PBEsol on r²SCAN geometries predicts that molybdenum interstitial in hydrogenated SiCN glass, 39 at.% hydrogen (mean over the most stable site of each cell) (remark: not checked against measurements; the glass is a bond-switching model; this method may prefer other sites; inside a band) has a transition level above valence band (+3/+2) of -0.77 eV.